First-principles data

Calculations on vacancy-mediated Ir diffusion in cubic Al (space group Fm-3m, #225) (on the Al sublattice, in a pair with one Al vacancy) with DFT-r2SCAN (remark: not checked against measurements) yield a migration energy for three-dimensional diffusion of 1.79 eV, an energy of the highest solute–vacancy exchange transition state above the lowest-energy solute–vacancy pair of 1.79 eV and a vacancy–solute binding energy, positive for attraction of 0.08 eV.
Calculations on a Ni_Si center in zinc-blende SiGe (space group F-43m, #216) (an ordered alloy, charge -2, spin 1, about C3v symmetry, nucleus: Si with 4 Ge at 2.40 Å, 7.84 Å from the atom with the most spin, mean of 6 alike) with PBEsol on HSE06 geometries (remark: not a gapped ground state in this method; the isotropic part lacks core polarization) yield a ²⁹Si Fermi contact term of -4.08 MHz and an axial spin-dipolar term b of the ²⁹Si A-tensor (A∥ = a_iso + 2b) of -0.93 MHz.
With DFT-HSE06, we obtain for Ir on In's site in bixbyite In2O3 (space group Ia-3) (on the In site with 6 O neighbours at a mean 2.18 Å, net spin 3 μB at charge +3 and 2 μB at charge +2) (remark: such values missed their lab check) a reorganization energy in charge state +3, from the optimized geometry of charge state +2 of 0.67 eV, a HR factor, q = +3, starting at the q = +2 geometry of 16, an energy of the effective phonon mode at charge +3, 1D configuration coordinate for the +3/+2 transition of 35 meV, a reorganization energy in charge state +2, from the optimized geometry of charge state +3 of 0.71 eV, a HR factor, q = +2, starting at the q = +3 geometry of 16 and an energy of the effective phonon mode at charge +2, 1D configuration coordinate for the +3/+2 transition of 38 meV.
Calculations on the etch step ClF(g) → Cl (on the site's own Si) + F (on the site's own Si), with the surface's Si-Si (the named bond) and Si-F parted, and Si-F formed (the first reaction of ClF near the Si-Si back bond of (*Si)3SiF) on F-terminated Si(111) with one F per top-layer Si atom (periodic surface cell, 1.15 nm² in area) with transition-state theory on r²SCAN+rVV10 (remark: this method missed its lab check on barriers; another bond may react more easily) yield a log10 of the rate in s⁻¹ at which a free site reacts over the barrier with the gas at 1 Torr, 25 °C of -2.3, a log10 of the rate in s⁻¹ at which a free site reacts over the barrier with the gas at 1 Torr, 250 °C of 0.0, a log10 of the rate in s⁻¹ at which a free site reacts over the barrier with the gas at 1 Torr, 600 °C of 1.4, a log10 of the unimolecular rate constant in s⁻¹ at 25 °C, adsorbed state to transition state of 5.5 and a log10 of the unimolecular rate constant in s⁻¹ at 250 °C, adsorbed state to transition state of 8.7.
Calculations on Mo substituting for Si at the coincidence interface of tetragonal MoSi2(110) with O-terminated α-quartz SiO2(0001) (most stable site, one antisite atom per 1.59 nm², matched at 9:7 surface cells, rotated by 19°, SiO2 strained by 4.4% and 4%) with DFT-r2SCAN (remark: an idealized interface, with no sites tried inside the SiO2; the partner has distorted) yield a nearest-neighbor Mo-Si distance from the antisite atom of 2.39 Å, a d_min(Mo-Mo) from the antisite atom of 2.61 Å, a Bader partial charge of the Mo antisite defect atom of 0.36 e, a Hirshfeld magnetic moment of the Mo antisite of 0.00 μB and a Voronoi polyhedron volume, Mo antisite of 16.6 Å^3.
Calculations on an O atom (neighbours In at 2.04 Å (which has 5 O), Zn at 2.07 Å (5 O), In at 2.09 Å (6 O)) in a-In-Zn-O (cation ratio In:Zn = 1:2) (defect-free quenched configuration #1, spectral broadening 1 eV, measured ZnO peak used as the energy calibration standard) with LAK with a full core hole on r²SCAN geometries (remark: not checked against measurements; a learned potential made the glass) yield a peak absorption cross section at the oxygen K edge (1st peak out of 3) of 0.76 Mb, a peak absorption cross section at the oxygen K edge (2nd peak out of 3) of 0.72 Mb and a σ_peak (O K-edge XAS, peak 3 of 3) of 0.54 Mb.
Calculations on an O atom (bonded to 1 In and 2 Ga; 3.00 Å from the defect) at interstitial H (charge +1; as a hydroxyl; nearest metals In at 2.6 Å, In at 2.8 Å, In at 2.8 Å, Ga at 3.3 Å and In at 3.6 Å) in a-In-Ga-O (cation ratio In:Ga = 2:1) with DFT-r2SCAN (remark: such values missed their lab check; a learned potential made the glass) yield an electric quadrupole coupling constant C_Q of the O-17 nucleus of 4.97 MHz and an asymmetry parameter of the nuclear quadrupole interaction of 0.84.
With one-shot HSE06 on r²SCAN+rVV10 orbitals and geometries, we obtain for an unsupported 6-cation-layer slab model of the (100) surface of cubic fluorite CeO2 (Fm-3m) (adsorbate: O as peroxide, atoms added per face per cell: 1, cell area: 29 Å²) (remark: not checked against measurements; one-shot gaps come out too wide in this compound; the k-mesh can miss a band edge) a mean electron affinity of the two faces of 3.93 eV and a calculated band-gap energy (counting any surface states) of 3.61 eV.
With HSE06//r²SCAN+rVV10, we obtain for the reaction OH(surface) + HF(g) → F(surface) + H2O(g) on rearranged form of hydroxylated tetragonal SrTiO3(001), SrO-ended, with OH that bridge two Sr and lattice OH, after replacing 6.6 OH per nm² by F (1.21 nm² cell) (remark: not checked against measurements) a mean differential reaction energy over the range from zero to this coverage of -0.65 eV and a mean ΔE_rxn from 5.0 nm⁻² up to this coverage of -0.50 eV.
With HSE06 ΔSCF on r²SCAN geometries, we obtain for an In atom (with a share of the trapped electrons; neighbours O at 2.14, 2.15 and 2.24 Å; nearest metal Zn at 2.52 Å; 1.83 Å from the defect) at an O vacancy with one H 2.7 Å away (charge -1; as H on metal; the missing O was bonded to 1 In, 1 Ga and 1 Zn; the metals nearest to the vacant site are Zn at 1.8 Å, In at 1.8 Å, In at 2.8 Å, In at 2.9 Å and Ga at 3.1 Å) in In-Ga-Zn oxide (amorphous, 4:2:3 metal atomic ratio) (remark: not checked against measurements; a learned potential made the glass; metals trap two of the electrons, and in HSE06 such forms are almost never as stable as charge +1; without the cell's charged background, about 0.2 eV higher per unit of positive charge) an In 3d core-level binding energy shift relative to the In average in the defect-free film of -0.53 eV.
With r²SCAN on HSE06 geometries, we obtain for a C_O-C_O pair in m-ZrO2 (charge -1, spin 1/2, on the O site with 4 Zr at a mean 2.21 Å and the O site with 3 Zr at a mean 2.09 Å, about C1 symmetry, nucleus: Zr with 5 O at 2.04 to 2.51 Å and 2 C at 2.14 to 2.18 Å, 2.18 Å from the atom with the most spin) (remark: hardly checked against measurements for such a metal; this charge is never the stable one; much of the isotropic part may be the PAW potential's error; the isotropic part is numerically unsure by about 3 MHz; the orbital term is left out, and may be large; the isotropic part lacks core polarization; in a test radical the isotropic part was over 25% off the all-electron value) a ⁹¹Zr Fermi contact term A_iso of 10.7 MHz.
Calculations on Ca on Al's site next to Ti on Al's site in wurtzite AlN (space group P63mc) (charge +1, spin 1/2, about C1 symmetry, nucleus: Al with 4 N at 1.86 to 1.94 Å, 1.94 Å from the atom with the most spin) with r²SCAN on HSE06 geometries yield a ²⁷Al quadrupolar coupling constant of 8.87 MHz and an integrated spin magnetization in the atom's Voronoi volume of -0.003 electrons.
Calculations on a V atom (in Cl3V; bonded to 3 Cl, and to 2 O of the surface) of the adsorbed product of the step O-H* + VCl4 → O-VCl3* + HCl on (101) surface of α-cristobalite SiO2 with a single-silanol density of 4.9 nm⁻² (adsorbate coverage of 0.61 per nm²) with r²SCAN+rVV10 (remark: the product may have lower forms) yield a distance from V to its nearest bonded Cl neighbour of 2.19 Å, a max. V-Cl bond distance of 2.22 Å, a minimum V–O bond distance to the substrate of 1.73 Å, a length of the longest bond from vanadium to surface oxygen of 2.26 Å and a vertical distance above the highest heavy atom of the adsorbate-free surface of 1.1 Å.
With transition-state theory on r²SCAN+rVV10, we obtain for the etch step (*N)2(*NH)SiCl + HF(g) → (*N)(*NH)SiClF + *NH (HF breaking the Si-N back bond (to *N)) on (0001) face of beta-Si3N4 bearing 6.0 chlorine atoms and 6.0 NH groups per square nanometer (simulation box with 1.50 nm² in-plane area) (remark: this method missed its lab check on barriers; a higher saddle may lie on the way) a log base 10 of the number of barrier crossings per second per open site from the gas at 25 °C and 1 Torr of -22.6, a log base 10 of the number of barrier crossings per second per open site from the gas at 250 °C and 1 Torr of -12.0, a log base 10 of the number of barrier crossings per second per open site from the gas at 600 °C and 1 Torr of -6.2, a common logarithm of the rate coefficient in s⁻¹ for crossing the barrier from the adsorbed state at 25 °C of -16.6 and a common logarithm of the rate coefficient in s⁻¹ for crossing the barrier from the adsorbed state at 250 °C of -5.0.
With rev-vdW-DF2, we obtain for Ni-terminated δ-Ni2Si(100) with subsurface interstitial F (cell axes with b < a < c, 1.9 F/nm², most stable site within the top 2.15 Å) (remark: this method missed its lab check on pure metals; the clean slab may be magnetic) an energy of absorption per F atom from HF gas, releasing ½ H2 gas (negative for exothermic uptake) of 2.45 eV.
With HSE06 (partly with r²SCAN force constants) + T-matrix, we obtain for a H_i center in zinc-blende AlAs (space group F-43m, #216) (defect charge of -1) (remark: not checked against measurements; the defect's scattering is probably a little low; a charged defect's resonance can depend on the cell's size) a minimum resonant phonon-scattering frequency, sharp or broad, from the phase shifts δ(ω) of 2.0 THz.